Calculated properties

Q: What does r²SCAN+rVV10 give for ScSbS$_{3}$ (space group Pnma, #62)?
A: The shear modulus of elasticity is 24 GPa and the Young's modulus is 59 GPa.